{"formula": "thallium indium fluoride TlInF3", "sg": "C2/m", "case": "(110) surface, thickness t = 4.2 Å", "xc": "HSE06", "E_vac − E_CBM [eV]": 2.75}
{"formula": "TlLaSeTe(11-20) surface", "sg": "R3m", "case": "thickness t = 8.9 Å", "xc": "LDA", "E_vac − E_CBM [eV]": 3.19}